DFT results

formula & case & functional & remark & ionization energy [eV] \\
\hline
Ga5In3Se8 & ultrathin sheet & r²SCAN+D4 & doubtful & 6.2 \\